DFT results

## NbWMoSi6 (space group Fmm2)
MACE-MPA-0 (machine-learned potential) results
E_f: -0.5 eV atom⁻¹

## ordered W0.75Mo0.25S1.5Se0.5 (space group P3m1), +1.5% uniaxial deformation along [11-20]
PBE+D3(BJ) results
electron band mass: 0.65 m_0